Calculated properties

At the PBEsol level, the cobalt palladium phosphide CoPdP (P4/nmm, no. 129) shows a density of states N(E) averaged over approximately EF ± 0.2 eV of 0.250 states/eV per atom, a ħω_p (directional average) of 2.520 eV, a bare in-plane plasma frequency ωp,ab of 2.509 eV, a c-axis Drude plasma frequency of 2.542 eV, a direction-averaged ρλ of 32.48 10⁻¹⁶ Ω m² and a ρ0λ within the basal plane of 31.56 10⁻¹⁶ Ω m².

According to AM05, intermetallic LuZn (Pm-3m, no. 221) (cell parameters taken from ScZn) has a density of states N(E) averaged over approximately EF ± 0.2 eV of 0.928 states/eV per atom and a mean magnitude of the group velocity on the Fermi surface of 3.452 10⁵ m/s.

At the LDA level, intermetallic ZrNi2Zn3 (P6/mmm, no. 191) shows a density of states N(E) averaged over approximately EF ± 0.2 eV of 0.676 states/eV per atom.

At the r2SCAN-L level, intermetallic CaCd2In (Fm-3m, no. 225) shows a density of states N(E) averaged over approximately EF ± 0.2 eV of 0.374 states/eV per atom.